formula	symmetry	system	functional	remark	half the trace of the surface stress tensor (tensile positive) [N/m]
CrB-type manganese monoboride (111)	-	B termination above Mn	r2SCAN	-	3.4
Mn5Si2	P41212	(110) surface, ending in Mn8Si2 over Mn	r2SCAN	-	0.7
Sc2Pt3Si2	Pbam	(100) surface, ending in Pt over Sc	r2SCAN	-	0.9
NpAu2Si2 (103)	I4/mmm, no. 139	Au termination above Si	r2SCAN	-	1.1
MgBeTe2	I-42d	(102) surface, ending in Te over Mg2Be2Te2	r2SCAN+rVV10	-	0.2
ZnMnCrS4 (011)	Imma, no. 74	half a plane of Cr termination above Zn	r2SCAN	-	-0.3
perovskite TbVO3 (100)	Pnma, no. 62	2 O termination above Tb	r2SCAN+U	4f levels left out	0.2
LiPrGe2 (100)	Pnma, no. 62	Li termination above Pr	r2SCAN	-	0.2
Na4CdP2 (10-11)	R-3m, no. 166	Na termination above Na and P	r2SCAN+rVV10	-	0.6
ThAu (110)	Cmcm, no. 63	Au termination above Th	r2SCAN	-	0.8
CeIr2Si	I41/amd	(101) surface, ending in Ce over Ir, Si, Ir and Ce	r2SCAN	-	1.5
BiAlIrO6 (0001)	P-31c, no. 163	half a plane of Bi termination above 3 O	r2SCAN	-	-0.3
HoNiO3	Pnma	(121) surface, ending in 4 O over O	r2SCAN	-	2.4
Bi3AsS6 (10-1)	P2_1/m, no. 11	S termination above Bi	r2SCAN+rVV10	-	0.0
Pr5B2C5	P4/ncc	(101) surface, ending in C over 2 Pr	r2SCAN	-	0.1
cubic Na3PSe4	I-43m	(110) surface, ending in half a plane of Na over Se	r2SCAN	-	0.5